| Crystal | Symmetry | Case | Theory | Electron affinity [eV] |
|---|---|---|---|---|
| Bi2SeS2 | Immm | (101) surface, ending in Bi over S, from the bulk band edges | HSE06 | 3.79 |
| NaOH(111̄) surface | P2₁/m | O termination above NaH, from the bulk band edges | HSE06 | -0.51 |
| Pb₂Ti₄O₉F₂(110) surface | C2/m | Pb termination above O, from the bulk band edges | HSE06 | 3.37 |
| RhSbS(100) surface | P2₁3 | SbS termination above Rh, from the bulk band edges | r2SCAN | 4.32 |